Calculated properties

Task: estimate the r²SCAN result for Nb6RhAu in Pm-3.
Answer: magnetic moment 0.0 μ_B/atom

Task: estimate the r²SCAN+rVV10 result for AgK2Sb in Cmcm, No. 63.
Answer: ρ_calc 3.83 g/cc, energy above the lowest-energy combination of other phases -25 meV/atom and E_coh 2.43 eV atom⁻¹

Q: What does r²SCAN give for NiSb2 in Pa-3?
A: The ρ_calc is 8.13 g/cc, the energy above the lowest-energy combination of other phases is 41 meV/atom, the E_coh is 3.40 eV atom⁻¹ and the density of states at the Fermi level is 0.29 per eV per atom.
In experiments on NiSb2 (marcasite, Pnnm), the density is 7.979 g/cm³ (298 K).

Q: What does Boltzmann equation in r²SCAN give for CdRb2O2 in Pbcn, No. 60 (temperature: 300)?
A: The Tr(κL)/3 at 300 K from DFT (r2SCAN) and the Boltzmann transport equation is 1.23 W m-1 K-1, the lattice thermal conductivity along the least conductive direction at 300 K (BTE, r2SCAN) is 0.97 W m-1 K-1, the anisotropy factor κ_lat(max)/κ_lat(min) at T = 300 K from the BTE with the r2SCAN meta-GGA is 1.65, the mean relative phonon linewidth at 300 K (r2SCAN) is 5.3 % and the r2SCAN coherence fraction κC/(κP + κC) at 300 K is 20 %.